* magnesium- and titanium-codoped wurtzite GaN, with 8.33% and 8.33% of cation sites occupied, respectively, (0001) film at +2% biaxial strain, one quasi-random Ga40Mg4Ti4N48 cell: r²SCAN+rVV10 average bond length of Ga 1.964 Å
* silicon–hydrogen bond cleavage in SiH(OH)$_2$-H by HF under aqueous conditions, 3 further explicit waters, etchant at 1 mol/L, associative path: r²SCAN-D4/SMD//B3LYP-D4 (remark: this method missed its lab check) ΔG‡(25 °C, largest rise from reactants or any earlier minimum) 45.9 kJ/mol, common logarithm of the transition-state theory (TST) rate per bond per second in 1 molar etchant at 25 °C 4.8
* the reaction acac* → CH3C(CH)O* + CH3CO* on Al/Ru-terminated RuAl(110), acac: acetylacetonate: r²SCAN+rVV10//rev-vdW-DF2 (remark: not checked against measurements; the slab's lower magnetic state isn't used) reaction energy with each species adsorbed separately -0.51 eV
* initially bare tetragonal SrTiO3(001), SrO-ended, after adsorbing 9.9 HF per nm², 1.21 nm² cell: r²SCAN+rVV10 (remark: a rebuilt layer, which a real surface needn't reach) VBM of the upper half of the slab vs. vacuum -6.24 eV, E$_{LUMO}$ − E$_{vac}$ for the upper half of the slab -3.79 eV
* near-interface Al-Sn bond in amorphous Al$_2$O$_3$/SnO(001), 0.7 Å into the SnO from interface 1, total charge 0, reaction: Al-Sn + HF → Al-F + H-Sn: HSE06+D3(BJ) (remark: one path at one site in one model; may include a change elsewhere in the stack; not checked against measurements) energy of the reaction-path starting point relative to the neutral site and HF at infinite separation -0.40 eV
* Si dangling bond with three O back-bonds plus an added S atom near the interface between SiO$_2$ and Si(110), 4.3 Å into the amorphous SiO2 from interface 2: r²SCAN (remark: one site in one model; shallow levels aren't counted; a lower structure may be missing) energetically favored charge state with E$_F$ at the VBM of silicon 0.00 e, stable charge state at the Si CBM -1 e
* low-cristobalite SiO$_2$(101) (single-silanol coverage: 4.9 nm⁻²), band of the O-H stretch of weakly hydrogen-bonded OH bonded to Hf and Si (one mode per cell) at the reacting site after the step O-Hf(OMe)3* + H2S → O-Hf(OMe)2(SH)* + MeOH (earlier: Hf(OMe)4 monomer binds at O-H and loses OMe as MeOH), 1.6 nm² cell: rev-vdW-DF2 (remark: such values missed their lab check in r2SCAN+rVV10; the product may have lower forms) harmonic vibrational wavenumber ν̃ 3468 cm-1
* reaction CCCH$_2$CH$_2$C(O)O* + O* → CCCH$_2$CHC(O)O* + OH* on the Ir(100) surface: r²SCAN+rVV10//rev-vdW-DF2 (remark: the same calculation in rev-vdW-DF2 missed its lab check; the barrier may be too low, as DFT didn't follow the whole path) barrier height from the separately adsorbed reactants 1.26 eV